Calculated properties

formula; space group; case; method; remark; result
GeTi(001) surface; Cmcm; 5.5 Å film; GGA-PBEsol; -; density of states within about 0.2 eV of the Fermi energy 0.683 states/eV per atom
IrO4Ru; Cmmm; neutral missing Ir atom (V_Ir), 24-atom cell, from the pure elements; r²SCAN; -; formation energy 3.55 eV
AlZr4(110) surface; I4/m; 14.9 Å film; LDA; doubtful: it includes the strain energy of another functional's geometry; specific surface energy 2.31 J/m²
CaCu3Mg3(0001) surface; P6_3/m; 6.3 Å film; HSE; -; density of states within about 0.2 eV of the Fermi energy 0.443 states/eV per atom